{"compound": "orthorhombic YF3", "space_group": "Pnma", "system": "S on F's site, site 4c at 0.48 0.25 0.91", "method": "HSE06", "remark": "further charges may be stable", "zero-phonon line (ZPL) for hole capture at q = -1 [eV]": 5.23, "lattice relaxation energy for hole capture by the -1 charge state [eV]": 1.38, "average vibrational quantum for hole capture by a center of charge -1 [meV]": 47, "lower bound on the Huang–Rhys factor S for hole capture in charge state -1": 29.0, "classical barrier ΔE_b for non-radiative hole capture in the -1 charge state [eV]": 2.71, "vertical emission energy for radiative hole capture by the -1 state [eV]": 3.86}
{"compound": "post-aragonite barium carbonate", "system": "substitutional F impurity at the O site, at (0.25, 0.55, 0.63) on a 4e lattice site", "method": "r²SCAN with HSE06 band edges", "remark": "further charges may be stable", "zero-phonon line (ZPL) for hole capture at q = 0 [eV]": 3.49, "lattice relaxation energy for hole capture by the 0 charge state [eV]": 2.73, "average vibrational quantum for hole capture by a center of charge 0 [meV]": 66, "lower bound on the Huang–Rhys factor S for hole capture in charge state 0": 41.4, "classical barrier ΔE_b for non-radiative hole capture in the 0 charge state [eV]": 0.05}
{"compound": "Sr2MgBiSb", "space_group": "#36", "system": "substitutional O impurity at the Bi site", "method": "r²SCAN+rVV10 with HSE06 band edges", "zero-phonon line (ZPL) for hole capture at q = 0 [eV]": 0.79, "lattice relaxation energy for hole capture by the 0 charge state [eV]": 0.36, "average vibrational quantum for hole capture by a center of charge 0 [meV]": 27, "lower bound on the Huang–Rhys factor S for hole capture in charge state 0": 13.4, "classical barrier ΔE_b for non-radiative hole capture in the 0 charge state [eV]": 0.14, "vertical emission energy for radiative hole capture by the 0 state [eV]": 0.44}
{"compound": "RbTi2Br9", "space_group": "#13", "system": "native Br interstitial", "method": "r²SCAN+rVV10 with HSE06 band edges", "zero-phonon line (ZPL) for hole capture at q = -1 [eV]": 2.00, "lattice relaxation energy for hole capture by the -1 charge state [eV]": 0.65, "vertical emission energy for radiative hole capture by the -1 state [eV]": 1.35, "emission bandwidth at 300 K for hole capture by a center of charge -1 [eV]": 0.44}
{"compound": "TmMoO4F", "space_group": "#12", "system": "F vacancy defect", "method": "r²SCAN with HSE06 band edges", "remark": "further charges may be stable", "zero-phonon line (ZPL) for hole capture at q = 0 [eV]": 3.56, "lattice relaxation energy for hole capture by the 0 charge state [eV]": 1.26, "average vibrational quantum for hole capture by a center of charge 0 [meV]": 74, "lower bound on the Huang–Rhys factor S for hole capture in charge state 0": 17.1, "classical barrier ΔE_b for non-radiative hole capture in the 0 charge state [eV]": 1.05, "vertical emission energy for radiative hole capture by the 0 state [eV]": 2.30}
{"compound": "CaSiN2", "space_group": "Pbca", "system": "N vacancy, site 8c at 0.2 0.57 0.41", "method": "r²SCAN with HSE06 band edges", "remark": "further charges may be stable", "zero-phonon transition energy for electron capture by the q = +3 defect [eV]": 3.32, "relaxation energy for electron capture in charge state +3 [eV]": 1.48, "⟨ħω⟩ (e⁻ capture, initial q = +3) [meV]": 54, "lower-bound estimate of the Huang–Rhys parameter S for electron trapping in charge state +3": 27.2, "classical electron capture barrier ΔE_b (initial charge +3) [eV]": 0.57, "free-to-bound emission peak (radiative electron capture, initial q = +3) [eV]": 1.84}
{"compound": "monoclinic hafnium(IV) oxide", "system": "substitutional Mn impurity at the Hf site", "method": "HSE06", "zero-phonon transition energy for electron capture by the q = -1 defect [eV]": 3.06, "relaxation energy for electron capture in charge state -1 [eV]": 1.57, "⟨ħω⟩ (e⁻ capture, initial q = -1) [meV]": 72, "lower-bound estimate of the Huang–Rhys parameter S for electron trapping in charge state -1": 21.9, "classical electron capture barrier ΔE_b (initial charge -1) [eV]": 0.36, "free-to-bound emission peak (radiative electron capture, initial q = -1) [eV]": 1.50}
{"compound": "Ba3Al3As5", "space_group": "#167", "system": "native Al interstitial", "method": "r²SCAN+rVV10 with HSE06 band edges", "zero-phonon transition energy for electron capture by the q = +2 defect [eV]": 1.36, "relaxation energy for electron capture in charge state +2 [eV]": 0.43, "free-to-bound emission peak (radiative electron capture, initial q = +2) [eV]": 0.93, "free-to-bound emission linewidth at 300 K (electron capture in charge state +2) [eV]": 0.36}